We ran r2SCAN+D4 on hexagonal BeRbAs [P63/mmc] and found that its formation energy from the elements is -0.47 eV per atom.
When cubic Fe3Cr [Pm-3n] is calculated with PBEsol+SOC (remark: doubtful), the net spin moment is 1.37 μB/atom.
We ran GGA-PBEsol on tetragonal ZrBi2Ag2O4Se2 [I4/mmm] ((001) in-plane biaxial strain of -1.5%) and found that its average electron effective mass is 0.24 m_e.
We ran MN12-SX on Ba2HfMoO6 [Fm-3m] and found that its theoretical bandgap energy is 0.00 eV.
We ran PET-OMat-S (machine-learned potential) on monoclinic ZnAl2Mg2S6 [C2/m] and found that its mean atomic volume is 18.2 Å³/atom.
We ran r²SCAN on tetragonal RuCaC [P4/nmm] (in the CaFeC lattice) and found that its theoretical bandgap energy is 0.00 eV.
When hexagonal Co3Ge [P63/mmc] is calculated with HSE (remark: doubtful), the formation energy from the elements is -0.03 eV per atom.
When orthorhombic Ca2SiTe4 [Imma] (ordered, space group Imma, 62% unlike pairs) is calculated with GGA-PBEsol, the formation energy from the elements is -0.63 eV per atom.